First-principles data

Formula	Case	Method	Bond length from As to the ligand's O [Å]	Shortest bond length from As to oxo [Å]	Longest bond length from As to oxo [Å]
[AsO₃(H₃SiO₄)]²⁻ anion in water	tetrahedral, singlet, ligand bound by 1 O, protonated at O ×3; ligand, in any protonation state: silicate	B3LYP-D4/C-PCM with no outer waters	1.844	1.669	1.691